Within r2SCAN+rVV10, a PrMg2(111)/LaPb3(111) stack is found to have a work of separation of 1.67 J/m², a shortest distance across of 3.19 Å and a contact potential of -0.452 eV.
W3Ta (space group Immm) was studied in r²SCAN, where its net magnetic moment equals 0.00 μB/atom.